First-principles data

## CuPt2F12 in P-1
r2SCAN+U+rVV10 results
electrons per atom (filled shells, Cu 3d): 9.0
band centre from the Fermi level (filled shells, Cu 3d): -3.82 eV
electrons per atom (filled shells, Pt 5d): 7.1
band centre from the Fermi level (filled shells, Pt 5d): -4.40 eV
electrons per atom (filled shells, F 2p): 5.5
band centre from the Fermi level (filled shells, F 2p): -3.54 eV

## In11Sn in P6/mmm
r²SCAN results
electrons per atom (filled shells, In 5s): 1.3
band centre from the Fermi level (filled shells, In 5s): -4.53 eV
electrons per atom (filled shells, In 5p): 1.7
band centre from the Fermi level (filled shells, In 5p): -3.59 eV
electrons per atom (filled shells, Sn 5s): 1.7
band centre from the Fermi level (filled shells, Sn 5s): -6.34 eV

## GaZr4PN2 in P-6m2
r²SCAN results
electrons per atom (filled shells, Zr 4d): 2.8
band centre from the Fermi level (filled shells, Zr 4d): -3.20 eV
electrons per atom (filled shells, Ga 4s): 1.2
band centre from the Fermi level (filled shells, Ga 4s): -6.26 eV
electrons per atom (filled shells, Ga 4p): 2.2
band centre from the Fermi level (filled shells, Ga 4p): -2.37 eV

## calcium lanthanum platinum germanide CaLaPt5Ge2 in P4/mmm
r²SCAN results
electrons per atom (filled shells, Ge 4s): 1.4
band centre from the Fermi level (filled shells, Ge 4s): -9.87 eV
electrons per atom (filled shells, Ge 4p): 3.1
band centre from the Fermi level (filled shells, Ge 4p): -4.30 eV

## FePrGe2O7 in P21/c
r2SCAN+U results
electrons per atom (filled shells, Pr 5d): 1.1
band centre from the valence band top (filled shells, Pr 5d): -2.81 eV
electrons per atom (filled shells, Fe 3d): 5.6
band centre from the valence band top (filled shells, Fe 3d): -5.44 eV
electrons per atom (filled shells, Ge 4s): 0.5
band centre from the valence band top (filled shells, Ge 4s): -7.22 eV

## AgRb2AsCl6 in Fm-3m
r2SCAN+rVV10 results
electrons per atom (filled shells, As 4p): 2.2
electrons per atom (filled shells, Cl 3p): 5.5
band centre from the valence band top (filled shells, Cl 3p): -3.23 eV

## Y6P3Se2S in C2/m
r²SCAN results
electrons per atom (filled shells, Y 4d): 2.0
electrons per atom (filled shells, P 3p): 4.0
band centre from the Fermi level (filled shells, P 3p): -3.40 eV
electrons per atom (filled shells, Se 4p): 4.7
band centre from the Fermi level (filled shells, Se 4p): -4.77 eV
electrons per atom (filled shells, S 3p): 4.8

## PtY6As2S3 in C2/m
r²SCAN results
electrons per atom (filled shells, Y 4d): 2.0
electrons per atom (filled shells, Pt 5d): 9.0
band centre from the Fermi level (filled shells, Pt 5d): -3.65 eV
electrons per atom (filled shells, As 4s): 1.5
band centre from the Fermi level (filled shells, As 4s): -11.24 eV
electrons per atom (filled shells, As 4p): 3.9